Computed values

## 0°-aligned HfSe₂-on-ZrSe₂ heterobilayer with AbC-BcA stacking order, anion positions in capital letters, lowest plane first, strained to remove the lattice mismatch
r2SCAN+rVV10 results
remark: not checked against measurements
E − E(AbC AbC): 26.01 meV per unit cell
d_int (distance between the layers' facing atomic planes): 3.253 Å
electrostatic potential difference (vacuum above minus vacuum below): 18.2 mV
ω_shear (rigid layers): 9.6 cm^-1
interlayer breathing mode of rigid layers: 28.0 cm^-1
interlayer electron transfer (bottom to top): -0.47 ×10¹² cm⁻²